First-principles data

Ca3Pd4P4 in Immm by r2SCAN => R at λ = 450 nm 36 %, R at λ = 550 nm 37 %, R at λ = 633 nm 41 %, R at λ = 650 nm 41 %
C₁₅H₁₅N₅O₂ in P1̄ by r2SCAN+rVV10 => hole effective mass m_h* at 10° to the [11̄1̄] axis 2.5 mₑ, hole effective mass at 19° from the normal to the bc plane 13 mₑ, hole effective mass m_h* at 15° to the [011̄] axis 26 mₑ
La-Ag-Au compound LaAg₃Au in I4mm by r2SCAN => volume-specific absorption cross-section σ_abs/V of a small sphere in H₂O (400–700 nm) 32 μm²/μm³, volume-specific absorption cross-section σ_abs/V of a small sphere in H₂O (700–1350 nm) 5.2 μm²/μm³
sodium chromium selenide (Na₂CrSe₃) in C2/m by r2SCAN => principal EFG component V_zz at the Cr site -1.45 ×10²¹ V/m², electric field gradient asymmetry η at the chromium nucleus 0.09, magnitude of e²qQ/h at the Cr site 5.25 MHz, max. NQR freq. (Cr) 2.63 MHz
Tl3TcF7 in Cm by r2SCAN+rVV10 shifted to the HSE06 gap => refractive index at 589 nm normal to the bc plane 1.81, refractive index n_b at 589 nm 1.86, real part of the refractive index for E ∥ c at 589 nm 1.89
Cu₂CdGeTeS₃ in Cm by r2SCAN => bulk modulus 68 GPa
chromium rhodium nitride (Cr₂RhN) in P6̄m2 by r2SCAN => d(log moment)/d(log volume) 1.24, bulk modulus (K) 205 GPa
barium phosphide (BaP₃) in C2/m by r2SCAN => elastic stiffness C46 3.1 GPa
Ba-In-Al compound Ba₂In₂Al in C2/m by r2SCAN => calculated bandgap energy 0.0 eV
SrMgGe in P-62m by r2SCAN => electron occupation of the 4s subshell per germanium atom 1.7, germanium 4s band centre (filled states only, Fermi level at zero) -8.10 eV, electron occupation of the 4p subshell per germanium atom 4.3, germanium 4p band centre (filled states only, Fermi level at zero) -1.77 eV
Ni₇Si₂Sb in I4/mmm by r2SCAN => Im ε_inter at ħω = 3 eV 8.7, Im ε_inter at ħω = 5 eV 8.0
C₃H₆AgClN₄ in Pnma by r2SCAN+rVV10 => electron effective mass m_n* (density of states) 5.2 mₑ, conduction-band effective DOS at 300 K 3e+20 cm⁻³, energy of the next conduction band above the lowest one 0.00 eV, valence-band hole effective mass 3.7 mₑ, hole density-of-states effective mass 9.5 mₑ, N_v at 300 K 7.4e+20 cm⁻³
sodium chromium tin oxide (Na₃Cr₃SnO₈) in R3̄m by r2SCAN+U shifted to the HSE06 gap => long-wavelength refractive index 1.89, clamped-ion dielectric permittivity ε(∞) 3.57, refractive index at 589 nm 1.93, birefringence in the long-wavelength limit 0.152, birefringence value (Δn) at λ = 589 nm 0.166, Abbe number V_d 35
CrF₄ (chromium tetrafluoride) in C2/c by r2SCAN+U+rVV10 shifted to the HSE06 gap => long-wavelength refractive index 1.72, clamped-ion dielectric permittivity ε(∞) 2.96, refractive index at 589 nm 1.76, birefringence in the long-wavelength limit 0.177, birefringence value (Δn) at λ = 589 nm 0.202, Abbe number V_d 24
L21 Co₂CrAl by r2SCAN => free-carrier plasma frequency 2.87 eV, square root of the mean-square Fermi velocity 2.63 ×10⁵ m/s, electrical resistivity times electron MFP 16.8 ×10⁻¹⁶ Ω m², transport spin polarisation 100 %
KP4N7 in Pnma by r2SCAN => elastic stiffness C44 74.3 GPa, elastic stiffness C55 99.7 GPa, elastic stiffness C66 82.4 GPa